At the HSE06 level, CoNbO4 (#12) shows a computed bandgap energy of 3.3 eV.